DFT results

Calculations on the (010) face of Ni3AgSn2Bi (Cm) (thickness t = 8.3 Å) with HSE06 (remark: doubtful: it includes the strain energy of another functional's geometry) yield a specific surface energy of 0.92 J m⁻².
With PBEsol, we obtain for the (11-20) face of corundum-type vanadium sesquioxide (R-3c) (thickness t = 4.8 Å) (remark: doubtful) a specific surface energy of 1.51 J m⁻².